{"formula": "Sc6GaTe3S2", "sg": "C2/m", "xc": "r2SCAN", "Bader partial charge averaged over Sc sites [e]": 1.57, "Bader partial charge averaged over Ga sites [e]": -2.07, "Bader partial charge averaged over Te sites [e]": -1.34, "Bader partial charge averaged over S sites [e]": -1.65}
{"formula": "Sc3Sb2", "sg": "Pnma, orthorhombic", "xc": "r2SCAN", "Bader partial charge averaged over Sc sites [e]": 1.32, "Bader partial charge averaged over Sb sites [e]": -1.99}